Simulation summary

HSE06 run on HfO2 in Pca21, W on Hf's site, charge -1, spin 3/2, about C1 symmetry, nucleus: Hf with 7 O at 2.05 to 2.27 Å, 3.4 Å from the atom with the most spin (remark: hardly checked against measurements for such a metal; the electron may be partly the host's own; the isotropic part lacks core polarization) finished: hafnium-177 hyperfine interaction tensor eigenvalue closest to zero = 6.65 MHz, intermediate-magnitude principal value of the ¹⁷⁷Hf hyperfine tensor = 6.96 MHz, ¹⁷⁷Hf A-tensor eigenvalue of largest magnitude = 7.40 MHz
LDA run on rock-salt CaO with 8 Be for Ca in 16 formula units, one quasi-random cell, stress-free, space group P1, pseudocubic axes a ≤ b ≤ c (remark: not checked against measurements; the rock-salt cell is probably only metastable; the rock-salt cell is partly reconstructed; includes local shifts around the defects) finished: average polar displacement of Ca along a = 0.147 angstrom, site-averaged Ca polar displacement δ_b = 0.082 angstrom, polar displacement parallel to c averaged over calcium sites = 0.178 angstrom, polarization P from ionic displacements and formal charges = 46.6 μC/cm2
r2SCAN+rVV10 run on vitreous LaAlO₃, reaction Al-O + H2S → Al-SH + H-O of one molecule with one Al-O bond, at one 1.8 Å bond picked for a low transition state and for a low product, with the attacked Al bonded to 4 O, and the leaving O to 1 Al and 2 La at angles of 105° and 107° to the bond (remark: this method missed its lab check on reaction energies; a learned potential made the glass; other bonds change too; the search is unsure in glasses with a metal; the molecule falls apart with no barrier; the attacked bond doesn't fully break; includes a lasting rearrangement of the glass) finished: ΔG of reaction at 25 °C, 1 bar per gas = 0.70 eV, ΔG of reaction at 400 °C, 1 bar per gas = 1.36 eV, ΔG of reaction at 900 °C, 1 bar per gas = 2.19 eV
optB88-vdW//rev-vdW-DF2 run on (CH₃)₃CNH₂* → CH₃C(CH₂)(CH₃)NH₂* + H* on Cp-precovered Rh(111) (1.9 Cp/nm²), 1.57 nm² cell (remark: the same calculation in rev-vdW-DF2 missed its lab check on clean surfaces' barriers) finished: transition-state energy relative to the adsorbed reactant = 0.90 eV
r2SCAN run on α-GaN, pair made of an As-for-N substitution and a B-for-Ga substitution, charge +2, C1 symmetry, local vibrational mode: the 8th highest of 8, mostly of atoms other than the defect's B, in a phonon gap (remark: its lab check passed, but had no case like this) finished: ν_harm = 354 1/cm, harmonic LVM frequency for ¹⁰B instead of ¹¹B at the defect B site = 354 1/cm
r2SCAN with semicore states run on amorphous indium-zinc oxide (1:2 In:Zn), O atom (bonded to 4 Zn at 1.92 to 2.04 Å), defect-free, quenched sample 7 (remark: such values missed their lab check; a learned potential made the glass) finished: ¹⁷O C_Q = -1.14 MHz
rev-vdW-DF2 run on bulk solid Ga(iPr-guan)3, molecular crystal, space group P-1, 2 formula units per primitive cell, hypothetical packing copied from the In analogue (remark: this method missed its lab check on differences between like compounds; this functional's sublimation energies depend on the pseudopotentials) finished: sublimation enthalpy ΔH_sub at 298 K = 147.1 kJ mol⁻¹
r2SCAN run on zinc blende GaP, pair made of the P vacancy and an interstitial H atom, charge 0, C2v symmetry, local vibrational mode: the highest of 3 (remark: the cell may be too small; may depend on the cell's size and k-points; rough, as the stretch pulls hard on its neighbours) finished: ν_harm = 829 1/cm, harmonic vibrational frequency of the deuterated defect (H → D) = 598 1/cm
PBE0-D3(BJ) on r2SCAN+rVV10 geometries run on vitreous Hf₂Si₂O₅N₂, reaction Si-N + HCl → Si-Cl + H-N of one molecule with one Si-N bond, at one 1.78 Å bond picked for a low product and as typical, with the attacked Si bonded to 3 O and 1 N, and the leaving N to 3 Si at angles of 116° and 120° to the bond (remark: a learned potential made the glass; the molecule falls apart with no barrier) finished: calculated Γ-point band gap of the product supercell = 4.92 eV
LAK on r2SCAN geometries run on amorphous In-Ga-Zn oxide (In:Ga:Zn = 1:2:1), 36 Ga atoms, defect-free, quenched sample 5 (remark: such values missed their lab check; a learned potential made the glass) finished: mean absolute C_Q(⁷¹Ga) (all sites) = 17.2 MHz, magnitude of the ⁷¹Ga quadrupole coupling constant C_Q averaged over the 27 atoms with 4 O nearest neighbors = 17.8 MHz, magnitude of the ⁷¹Ga quadrupole coupling constant C_Q averaged over the 9 atoms with 5 O nearest neighbors = 15.3 MHz
r2SCAN run on amorphous oxide with a metal composition of In:Ga:Zn = 3:1:1, In atom (bonded to 6 O; 2.60 Å from the defect) at an O vacancy holding two H (charge +2; as one H on metal and a hydroxyl; the missing O was bonded to 1 In and 2 Ga; nearest metals Ga at 1.9 Å, Ga at 2.2 Å, In at 2.8 Å, In at 3.4 Å and In at 3.5 Å) (remark: such values missed their lab check, which had only other elements; a learned potential made the glass) finished: ¹¹⁵In nuclear quadrupole coupling constant (C_Q) = 326 MHz, EFG tensor asymmetry = 0.82
DD-PBE0 on HSE06 geometries run on ZrHfO₄ in Pc, no. 7, pair made of a F-for-O substitution and a Mg-for-Hf substitution, polar orthorhombic phase, Hf and Zr in alternate (001) planes, charge 0, spin 1/2, on the O site with 1 Hf and 2 Zr at a mean 2.11 Å, about C1 symmetry (remark: this charge is never the stable one) finished: spin population summed over all F atoms = 0.00 electrons, spin population summed over all Hf atoms = -0.01 electrons, spin population summed over all Mg atoms = -0.01 electrons, spin population summed over all O atoms = 1.03 electrons, spin population summed over all Zr atoms = -0.02 electrons
HSE06 (partly with r2SCAN force constants) + T-matrix run on zinc-blende InAs in F-43m, Ti on In's site, charge +1 (remark: not checked against measurements; the defect's scattering is probably a little low; a charged defect's resonance can depend on the cell's size) finished: first (lowest) phonon-scattering resonance frequency, from phase shifts, whether sharp or broad = 2.0 THz
r2SCAN run on SiO₂ on Si₀.₇₅Ge₀.₂₅(001) pseudomorphic to Si, Si dangling bond (backed by two Si and one Ge, a model of the Pb1 centre) with added O near the interface, 1.0 Å into the Si0.75Ge0.25 from interface 1 (remark: one site in one model; the site was built around H, so may be tight; a lower structure may be missing; the passivant also bonds to other atoms; not checked against measurements) finished: binding energy E_b referenced to an isolated O atom, positive for a bound state, with the defect charge unchanged at -1 = 7.25 eV, binding energy relative to an isolated O atom with the Fermi level at the conduction band minimum of Si₀.₇₅Ge₀.₂₅ (positive = bound) = 7.25 eV
r2SCAN ΔSCF on r2SCAN+rVV10 geometries run on clean α-Al₂O₃(0001) surface, Ta atom (bonded to 5 F, and to 3 O of the surface) of intact adsorbed TaF5, coverage 0.73 per nm² (remark: not checked against measurements; less sure, as electrons probably drifted into a level that the hole pulls down; less sure for a transition metal in a compound) finished: Ta 4f7/2 chemical shift referenced to the tantalum atom bonded to 5 F in the free TaF₅ molecule = -2.65 eV, electronic relaxation part of the tantalum 4f7/2 XPS shift, referenced to Ta attached to 5 F in TaF₅ vapour = -2.14 eV
rev-vdW-DF2 run on pristine Cu(110), ordered monolayer of the carboxylic acid C7H6O2 (R-COOH → RCOO* + ½ H2, R = phenyl), 3.19 molecules per nm², 2 per cell (remark: this kind of calculation missed its lab check) finished: monolayer thickness (top atom of the uncoated surface to top atom of the molecules, excluding H) = 4.4 angstrom